Calculated properties

Formula	Space group	Functional	Volume [Å³ per atom]
SrAu4	C2/m	r2SCAN	22